Simulation summary

Task: estimate the r2SCAN-L result for Ag5Sn [R32].
Answer: DOS within ~0.4 eV of EF 0.283 states/eV per atom

Q: What does TM give for Hg₂Be₂SSe₃ [P3m1] (in the Cd₂Be₂SSe₃ lattice)?
A: The calculated direct band gap is 0.272 eV.

Task: estimate the DFT-r2SCAN result for Al2SbAs [P4/mmm] (remark: doubtful: the cell and its end members may not have kept one structure).
Answer: energy relative to the composition-weighted average of AlAs and AlSb in their Fm-3m forms 71.02 meV per atom

Q: What does DFT-PBEsol give for ZnCdSn₃O₈ [Cm] (ε_[010] = +1%, uniaxial) (remark: doubtful)?
A: The mean electronic dielectric constant ε∞ is 4.485 and the zero-frequency electronic refractive index (directional average) is 2.118.